In2HfSiO7 in Cm, #8 by DFT-PBEsol → volume 13.5 Å^3/atom
BaCa3Zn4Sn4 in Cm, #8 by DFT-PBEsol → volume 24.5 Å^3/atom
Sr3In3Sn2GeH3 in R3, #146 by DFT-PBEsol → volume 22.8 Å^3/atom
HgZnSeTe in P3m1, #156 by SevenNet-0 (machine-learned potential) → volume 30.1 Å^3/atom
Cu2GaBSe4 in Ama2 by DFT-r2SCAN → volume 19.4 Å^3/atom
Al2TaNbO8 in Cm by SevenNet-l3i5+D3(BJ) (machine-learned potential) → volume 12.0 Å^3/atom
Ba4Cd4P4Br3Cl in R3m, #160 by rev-vdW-DF2 → volume 30.4 Å^3/atom
Zr6FeNi in Fmmm by DFT-PBEsol → volume 18.8 Å^3/atom
Ba2SrMgSi2 in Pmc21 by MACE-MPA-0 (machine-learned potential) → volume 31.5 Å^3/atom
Hf2PtNiGe2 in Cm, #8 by DFT-PBEsol → volume 17.7 Å^3/atom
perovskite LuGaO3 by DFT-PBEsol → volume 10.6 Å^3/atom
Lu2Au2Sn in P4_2/mnm, #136 by DFT-PBEsol → volume 21.5 Å^3/atom
Pd3Cu2 in I4/mmm, #139 by DFT-PBEsol → volume 13.3 Å^3/atom
MgRh2Si in Fm-3m, #225 by DFT-r2SCAN → volume 13.2 Å^3/atom
MoAl in P4/nmm, #129 by DFT-PBEsol → volume 15.0 Å^3/atom
K2CuO2 in I4/mmm, #139 by DFT-r2SCAN → volume 19.5 Å^3/atom
Zr3Ni2PdAl3 in P-62m, #189 by LAK → volume 17.1 Å^3/atom
ordered Hf0.5Ti0.5Au in C2/m, #12 by DFT-PBEsol → volume 17.7 Å^3/atom
CuIn in P6/mmm, #191 by DFT-r2SCAN → volume 18.4 Å^3/atom
Ta2RuCo5 in Cmmm, #65 by r2SCAN+rVV10 → volume 12.1 Å^3/atom
TiNb2Co4Ge4 in Imm2, #44 by MACE-MPA-0 (machine-learned potential) → volume 14.0 Å^3/atom
ScZr5N6 in C2/m, #12 by r2SCAN+D3(BJ) → volume 11.8 Å^3/atom
Pt7Cu2 in P-31m by DFT-HSE06 → volume 14.5 Å^3/atom
Sc3Al2As3Se3 in Pmm2, #25 by LAK → volume 28.8 Å^3/atom